[LAK on r2SCAN geometries] amorphous multicomponent oxide with In, Ga and Zn cations in a mole ratio of 3:1:2, O atom (bonded to 1 In and 2 Ga; to 1 In and 3 Ga without the defect; 1.79 Å from the defect) at an O vacancy (charge +2; the missing O was bonded to 2 In and 1 Ga; nearest metals Ga at 2.4 Å, In at 2.6 Å, Ga at 3.2 Å, In at 3.3 Å and Zn at 3.4 Å) (remark: such values missed their lab check; a learned potential made the glass): ¹⁷O quadrupole coupling constant (C_Q) = 3.72 MHz